Calculated properties

bare TiN(100), tricarbonyl(cycloheptatriene)molybdenum adsorbed on a full inhibitor layer of butylphosphonic acid (bound by BuPO3H2 → PC4H10O3* + ½ H2; 5.6 per nm²), less one molecule per cell,, 1.78 nm² cell by optB88-vdW//r²SCAN+rVV10 (remark: not checked against measurements; its electronic state is in doubt) => molecular adsorption energy (negative if bound) -0.73 eV
Ru (0001), bare, methoxo(methyl)bis(methylcyclopentadienyl)hafnium adsorbed on a full inhibitor layer of 3-hexyne (bound by hexyne → C6H9* + ½ H2; 3.2 per nm²), less one molecule per cell,, 1.57 nm² surface unit cell by optB88-vdW//r²SCAN+rVV10 (remark: not checked against measurements) => molecular adsorption energy (negative if bound) -0.81 eV
bare W(110), triethylaluminium adsorbed on a full inhibitor layer of aniline (bound by aniline → C6H6N* + ½ H2; 2.0 per nm²), less one molecule per cell,, 1.48 nm² cell by optB88-vdW//r²SCAN+rVV10 (remark: not checked against measurements) => molecular adsorption energy (negative if bound) -2.14 eV
a-SiO2 slab with 4.1 surface OH per nm², MoCl5 adsorbed on a full inhibitor layer of butylphosphonic acid (bound by BuPO3H2 + OH* → PC4H10O3* + H2O; 3.4 per nm²), 1.45 nm² surface unit cell by rev-vdW-DF2//r²SCAN+rVV10 (remark: not checked against measurements; one patch of a glass that a learned potential made; the slab has a lower form) => molecular adsorption energy (negative if bound) -0.63 eV
amorphous Al2O3 with 7.2 OH per nm², MoOF4 adsorbed on a full inhibitor layer of aniline (bound by aniline + OH* → C6H6N* + H2O; 4.5 per nm²), 1.11 nm² cell by optB88-vdW//r²SCAN+rVV10 (remark: not checked against measurements; one patch of a glass that a learned potential made; the slab has a lower form) => molecular adsorption energy (negative if bound) -0.54 eV
a-Si3N4 slab terminated by NH2 (4.3 nm⁻²) and NH (4.3 nm⁻²), MoO2Cl2 adsorbed on a full inhibitor layer of CF3C2H4SH (bound by CF3C2H4SH + NH2* → C3H4SF3* + NH3; 3.4 per nm²), 1.16 nm² surface unit cell by rev-vdW-DF2//r²SCAN+rVV10 (remark: not checked against measurements; one patch of a glass that a learned potential made; the slab has a lower form) => molecular adsorption energy (negative if bound) -0.41 eV
amorphous TiO2 with 4.1 OH per nm², tetrakis(dimethylamido)hafnium adsorbed on a full inhibitor layer of ethanol (bound by EtOH + OH* → C2H5O* + H2O; 4.1 per nm²), 1.46 nm² cell by r²SCAN+rVV10 (remark: not checked against measurements; one patch of a glass that a learned potential made) => molecular adsorption energy (negative if bound) -1.70 eV
Si(100)-(2×1), with one Cl on each dimer atom, SnCl4 adsorbed, 1.18 nm² cell by ωB97M-V//r²SCAN+rVV10 (remark: not checked against measurements) => molecular adsorption energy (negative if bound) -0.37 eV
amorphous HfO2 with 6.7 OH per nm², tetrakis(dimethylamido)hafnium adsorbed on a full inhibitor layer of aniline (bound by aniline + OH* → C6H6N* + H2O; 4.2 per nm²), less one molecule per cell,, 1.19 nm² cell by optB88-vdW//r²SCAN+rVV10 (remark: not checked against measurements; one patch of a glass that a learned potential made) => molecular adsorption energy (negative if bound) -1.17 eV
Cu (111), bare, dichlorobis(cyclopentadienyl)hafnium adsorbed, 0.88 nm² surface unit cell by RPBE//r²SCAN+rVV10 (remark: not checked against measurements) => molecular adsorption energy (negative if bound) 0.41 eV